First-principles data

With r²SCAN+rVV10, we obtain for hexafluoroacetylacetone (enol) adsorbed on bare amorphous InGaZnO4 (molecularly adsorbed at 0.86 per nm²) (remark: one small patch, and a learned potential made the glass; at best metastable, as a reacted form is lower in r2SCAN+rVV10; a bond of the surface opens) an adsorbate charge state from Bader charge analysis (net charge, electron gain negative) of -0.17 e and a VL shift upon adsorption of 0.04 eV.
Calculations on Mo(C6H6)2 adsorbed on Ru(0001), with a full layer of H in fcc hollows (coverage 0.99 per nm², intact) with r²SCAN+rVV10 yield an adsorbate charge state from Bader charge analysis (net charge, electron gain negative) of 0.42 e, a change in surface work function due to the adsorbate of -2.18 eV and an adsorbate spin magnetic moment from Hirshfeld partitioning (absolute value) of 0.46 μ_B.
With rev-vdW-DF2, we obtain for Mo((CH3)3CN)2(HN(CH3)2)N adsorbed on Mo/N-terminated β-Mo2N(001) (remark: the program warned about an electronic state) a sum of net atomic Bader charges over the adsorbate of -1.32 e, a work-function difference between the surface with and without the adsorbate, one adsorbate per 1.62 nm² of -1.23 eV and a highest adsorbate normal-mode frequency (harmonic approximation) of 3358 cm-1.
Calculations on the CH3N(CH3)CH2C(CH3)(O)O adsorbate on Cu(111) with rev-vdW-DF2 yield a sum of net atomic Bader charges over the adsorbate of -1.06 e, a work-function difference between the surface with and without the adsorbate, one adsorbate per 0.9 nm² of -0.97 eV and a highest adsorbate normal-mode frequency (harmonic approximation) of 3025 cm-1.
Calculations on the SiN adsorbate on Rh(211) with rev-vdW-DF2 yield a sum of net atomic Bader charges over the adsorbate of 0.14 e, a work-function difference between the surface with and without the adsorbate, one adsorbate per 1.07 nm² of 0.12 eV and a highest adsorbate normal-mode frequency (harmonic approximation) of 695 cm-1.
With r²SCAN+rVV10, we obtain for clean c-TaN(100) substrate, distorted, after SiH3Cl adsorption (molecularly adsorbed at 0.65 per nm²) (remark: partly dissociated, with a bond stretched by over 18%; distant slab atoms move, so it may depend on the cell's size; the thin slab distorts; the surface is metastable, as it has a lower form; at best metastable, as a reacted form is lower in r2SCAN+rVV10) an adsorbate charge state from Bader charge analysis (net charge, electron gain negative) of -0.66 e and a change in surface work function due to the adsorbate of 0.78 eV.
Calculations on SiI4 on the bare (010) surface of orthorhombic NiSi (Pnma, b the shortest lattice parameter) (molecularly adsorbed at 0.89 per nm²) with r²SCAN+rVV10 (remark: partly dissociated, with a bond stretched by over 18%; the thin slab distorts; the surface is metastable, as it has a lower form; at best metastable, as a reacted form is lower in r2SCAN+rVV10) yield an adsorbate charge state from Bader charge analysis (net charge, electron gain negative) of -0.61 e and a change in surface work function due to the adsorbate of -0.24 eV.
With r²SCAN+rVV10, we obtain for NO/O-terminated TiN(111), the O filling every site of the would-be next N layer (molecularly adsorbed at 1.08 per nm²) (remark: an idealized termination; a bond of the surface opens) an adsorbate charge state from Bader charge analysis (net charge, electron gain negative) of -0.43 e, a change in surface work function due to the adsorbate of -0.39 eV and an adsorbate spin magnetic moment from Hirshfeld partitioning (absolute value) of 1.36 μ_B.